Simulation summary

According to transition-state theory on rev-vdW-DF2//r²SCAN+rVV10, the reaction Ru(dmpd)* + H2 → RuH(dmpd)* + H* (with that H on an atom that held the fragment) on methylated amorphous SiO2 (a model of SiOCH), with 2.8 Si-CH3 and 1.4 OH per nm², carrying the product of O-H* + Ru(dmpd)2 → O-Ru(dmpd)* + Hdmpd (1.45 nm² periodic slab, gas held at 10 Pa) (remark: not checked against measurements; one patch of a glass that a learned potential made; the precursor's own reaction is doubtful; the product can fall back, so it assumes a further step that takes 1 s; the slab may have a lower form) has a log10(r<sub>net</sub> / s⁻¹) per site at 150 °C, competing reactions neglected of -18.0, a log10(r<sub>net</sub> / s⁻¹) per site at 250 °C, competing reactions neglected of -16.5, a log10(r<sub>net</sub> / s⁻¹) per site at 350 °C, competing reactions neglected of -15.6 and a log10(r<sub>net</sub> / s⁻¹) per site at 450 °C, competing reactions neglected of -14.8.
According to transition-state theory on r²SCAN+rVV10, the reaction MoCl5 → MoCl4* + Cl* at a full inhibitor layer of phenylphosphonic acid (bound by PhPO3H2 + OH* → PC6H6O3* + H2O; 3.6 per nm²), less one molecule per cell, on amorphous Al2O3 with 7.2 OH per nm² (1.11 nm² cell, gas at 10 Pa) (remark: not checked against measurements; an unconfirmed saddle; one patch of a glass that a learned potential made; the product can fall back, so it assumes a further step that takes 1 s; the reference layer relaxed to a lower form; the slab has a lower form; with estimated vibrations) has a log10(r<sub>net</sub> / s⁻¹) per site at 250 °C, competing reactions neglected of -20.8, a log10(r<sub>net</sub> / s⁻¹) per site at 400 °C, competing reactions neglected of -19.3 and a log10(r<sub>net</sub> / s⁻¹) per site at 550 °C, competing reactions neglected of -18.3.
At the r²SCAN+rVV10 level, MoO2Cl2 adsorbed on a full inhibitor layer of butanethiol (bound by BuSH → C4H9S* + ½ H2; 5.7 per nm²) on Ru(0001), with a quarter layer of O in hcp hollows (2×2) (1.76 nm² cell) (remark: not checked against measurements) shows an adsorption energy of the intact molecule, negative when bound of -0.61 eV.
At the transition-state theory on rev-vdW-DF2//r²SCAN+rVV10 level, tetrakis(dimethylamido)hafnium adsorbed on a full inhibitor layer of aniline (bound by aniline → C6H6N* + ½ H2; 3.7 per nm²), less one molecule per cell, on clean Cu(110) (1.08 nm² supercell) (remark: not checked against measurements; with estimated vibrations) shows an Arrhenius activation energy E<sub>a</sub>,des for desorption of the intact molecule, T = 250 °C of 1.01 eV, a log10(k<sub>des</sub>/s⁻¹) for molecular desorption at 150 °C of 10.3 and a log10(k<sub>des</sub>/s⁻¹) for molecular desorption at 250 °C of 12.6.
According to transition-state theory on optB88-vdW//r²SCAN+rVV10, the reaction HfCl4 → HfCl3* + Cl* at a full inhibitor layer of 1,2-ethanedithiol (bound by ethanedithiol → C2H5S2* + ½ H2; 3.4 per nm²), less one molecule per cell, on bare W(110) (1.48 nm² cell, gas at 10 Pa) (remark: not checked against measurements; an unconfirmed saddle; the product can fall back, so it assumes a further step that takes 1 s; with estimated vibrations) has a log10(r<sub>net</sub> / s⁻¹) per site at 150 °C, competing reactions neglected of -4.1, a log10(r<sub>net</sub> / s⁻¹) per site at 250 °C, competing reactions neglected of -3.2 and a log10(r<sub>net</sub> / s⁻¹) per site at 350 °C, competing reactions neglected of -2.6.
At the HSE06-D3(BJ)//r²SCAN+rVV10 level, bis(acetylacetonato)dicarbonylruthenium adsorbed on Si(100)-(2×1):H with one H per dimer atom (2.36 nm² supercell) (remark: not checked against measurements) shows an adsorption energy of the intact molecule, negative when bound of -0.70 eV.
At the HSE06-D3(BJ)//r²SCAN+rVV10 level, the reaction C6H11O* + H2O → C6H12O + OH* at a full inhibitor layer of 3-hexyne (bound by hexyne + H* → C6H11*; 2.7 per nm²) on amorphous MoO3 with 4.1 OH per nm² (a model of molybdenum's native oxide) (1.46 nm² cell) (remark: r2SCAN+rVV10 missed its lab check on layers' densities and losses; one patch of a glass that a learned potential made; the reference surface relaxed to a lower form) shows an energy change of reaction from isolated reactants to adsorbed products of -0.14 eV, a reaction energy including product desorption, relative to the separated reactants of 0.57 eV and a product desorption energy of 0.72 eV.
At the transition-state theory on optB88-vdW//r²SCAN+rVV10 level, the reaction O-H* + HfCl4 → O-HfCl3* + HCl at a full inhibitor layer of pinacolborane (bound by HBpin + H* → BC6H12O2* + H2; 3.3 per nm²), less one molecule per cell, on a-HfO<sub>2</sub> slab with 6.7 surface OH per nm² (1.19 nm² periodic slab, gas held at 10 Pa) (remark: not checked against measurements; from a constrained structure, not a true saddle; one patch of a glass that a learned potential made; the rate leaves out the wait in a deeper state, so may be far too fast; the top may be a constrained point on the way into the layer; with estimated vibrations) shows a log10(r<sub>net</sub> / s⁻¹) per site at 150 °C, competing reactions neglected of 4.2, a log10(r<sub>net</sub> / s⁻¹) per site at 250 °C, competing reactions neglected of 4.1 and a log10(r<sub>net</sub> / s⁻¹) per site at 350 °C, competing reactions neglected of 3.9.
According to transition-state theory on rev-vdW-DF2//r²SCAN+rVV10, the reaction [C6H13S]* + MoCl5 → Cl* + [C6H13S]MoCl4* at a full inhibitor layer of hexanethiol (bound by HexSH → C6H13S* + ½ H2; 5.9 per nm²), less one molecule per cell, on bare Mo(110) (1.54 nm² cell, gas at 10 Pa) (remark: not checked against measurements; from a constrained structure, not a true saddle; the adsorbed precursor is ionized, so this holds only at about one per cell; the reference layer relaxed to a lower form; the top may be a constrained point on the way into the layer; with estimated vibrations) has a log10 of the surface reaction rate constant relative to the adsorbed state, k in s⁻¹, T = 400 °C of 3.1.
According to optB88-vdW//r²SCAN+rVV10, the reaction Y(MeCp)3 → C18H20Y* + H* (by C-H scission, on the surface's metal atoms; Y(MeCp)3 = tris(methylcyclopentadienyl)yttrium) at a full inhibitor layer of aniline (bound by aniline → C6H6N* + ½ H2; 4.5 per nm²), less one molecule per cell, on clean (100)-oriented TiN surface (1.78 nm² supercell) (remark: not checked against measurements; other bonds change too) has an energy change of reaction from isolated reactants to adsorbed products of 0.70 eV.
According to transition-state theory on r²SCAN+rVV10, MoCl5 adsorbed on a full inhibitor layer of aniline (bound by aniline → C6H6N* + ½ H2; 2.4 per nm²), less one molecule per cell, on clean Ta(110) (1.23 nm² periodic slab, gas held at 10 Pa) (remark: not checked against measurements; with estimated vibrations) has a log₁₀ of the equilibrium fractional surface coverage of the undissociated molecule at 400 °C, reactions excluded of 0.0.
According to optB88-vdW//r²SCAN+rVV10, the reaction [C6H5O]* + MoCl5 → Cl* + [C6H5O]MoCl4 at a full inhibitor layer of phenol (bound by phenol → C6H5O* + H*; 1.7 per nm²) on amorphous Si3N4 with 4.3 NH2 and 4.3 NH per nm² (1.16 nm² cell) (remark: not checked against measurements; its edge-sharing tetrahedra may be unusually reactive; one patch of a glass that a learned potential made; the slab has a lower form) has an energy change of reaction from isolated reactants to adsorbed products of -1.16 eV and a reaction energy including product desorption, relative to the separated reactants of 0.21 eV.
At the transition-state theory on rev-vdW-DF2//r²SCAN+rVV10 level, the reaction Ru(acac)2(CO)2 → Ru(acac)(CO)2* + acac* (Ru(acac)2(CO)2 = bis(acetylacetonato)dicarbonylruthenium) on clean Co(0001) (1.47 nm² periodic slab, gas held at 10 Pa) (remark: this method missed its lab check on sticking probabilities; a higher saddle may lie on the way; crowded by its periodic images; the adsorbed molecule has a nearly broken bond) shows a log10(r<sub>net</sub> / s⁻¹) per site at 150 °C, competing reactions neglected of 3.8, a log10(r<sub>net</sub> / s⁻¹) per site at 250 °C, competing reactions neglected of 4.1, a log10(r<sub>net</sub> / s⁻¹) per site at 350 °C, competing reactions neglected of 3.6 and a log10(r<sub>net</sub> / s⁻¹) per site at 450 °C, competing reactions neglected of 1.0.
At the transition-state theory on r²SCAN+rVV10 level, the reaction Mo(cht)(CO)3 → C10H7MoO3* + H* (by C-H scission, and then H2O leaves to the gas, taking the surface's OH with it; Mo(cht)(CO)3 = tricarbonyl(cycloheptatriene)molybdenum) on wurtzite-structure (B4) CoO(0001) with 5.7 bridging OH per nm², standing in for the native oxide of cobalt (1.40 nm² periodic slab, gas held at 10 Pa) (remark: this method missed its lab check on sticking probabilities; a lower path may exist; includes a rearrangement of the surface; the adsorbed molecule has a nearly broken bond) shows an Arrhenius activation energy of the reaction from the adsorbed state at 250 °C of 1.43 eV, a log10(A / s⁻¹) for the reaction from the adsorbed state at 250 °C of 12.3 and a log10 of the surface reaction rate constant relative to the adsorbed state, k in s⁻¹, T = 250 °C of -1.5.
According to transition-state theory on HSE06-D3(BJ)//r²SCAN+rVV10, H2 adsorbed on surface product of Mo(NMe2)4 + O-H* → O-Mo(NMe2)3* + NHMe2 on a-TiO<sub>2</sub> with 4.1 OH sites per square nanometer (1.46 nm² supercell) (remark: not checked against measurements; one patch of a glass that a learned potential made; the precursor's own reaction is doubtful) has a log10(k<sub>des</sub>/s⁻¹) for molecular desorption at 150 °C of 12.6, a log10(k<sub>des</sub>/s⁻¹) for molecular desorption at 250 °C of 12.6, a log10(k<sub>des</sub>/s⁻¹) for molecular desorption at 350 °C of 12.6 and a log10(k<sub>des</sub>/s⁻¹) for molecular desorption at 450 °C of 12.5.
At the transition-state theory on optB88-vdW//r²SCAN+rVV10 level, the reaction Ru(acac)3 → RuC15H21O6* (in which its C bonds to the surface's O; Ru(acac)3 = tris(acetylacetonato)ruthenium) on hydroxylated monoclinic ZrO<sub>2</sub> (-111) surface with a bridging OH density of 4.5 nm⁻² (1.33 nm² periodic slab, gas held at 10 Pa) (remark: r2SCAN+rVV10 missed its lab check on sticking probabilities; a lower, reacted state exists; crowded by its periodic images) shows a log10 of the surface reaction rate constant relative to the adsorbed state, k in s⁻¹, T = 250 °C of 6.1.
According to transition-state theory on ωB97M-V//r²SCAN+rVV10, the reaction O-H* + HfCl4 → O-HfCl3* + HCl on Si<sub>0.5</sub>Ge<sub>0.5</sub>(100) terminated with OH on the Si atom and H on the Ge atom of every dimer, on alternate sides of the row (1.22 nm² periodic slab, gas held at 10 Pa) (remark: r2SCAN+rVV10 missed its lab check on sticking probabilities; one random arrangement of the alloy) has a log10(r<sub>net</sub> / s⁻¹) per site at 150 °C, competing reactions neglected of 3.4, a log10(r<sub>net</sub> / s⁻¹) per site at 250 °C, competing reactions neglected of 3.8, a log10(r<sub>net</sub> / s⁻¹) per site at 350 °C, competing reactions neglected of 3.4 and a log10(r<sub>net</sub> / s⁻¹) per site at 450 °C, competing reactions neglected of 3.0.
According to r²SCAN+rVV10, MoCl5 adsorbed on a full inhibitor layer of butanethiol (bound by BuSH → C4H9S* + H*; 4.4 per nm²) on clean NiSi(010) facet (space group No. 62 in the Pnma setting, shortest lattice vector b) (1.13 nm² supercell) (remark: not checked against measurements; the adsorbed precursor is ionized, so this holds only at about one per cell; the slab has a lower form) has an adsorption energy of the intact molecule, negative when bound of -1.66 eV.